Calculated properties

| crystal | space group | theory | result |
|---|---|---|---|
| Ba<sub>2</sub>BiBrCl<sub>6</sub> | Imm2 | r2SCAN+rVV10 | V/N 28.7 Å³ per atom |
| InSn2Cl5 | I4/mcm | HSE06 | calculated lowest direct bandgap 3.51 eV; calculated SOC-corrected band gap 3.43 eV |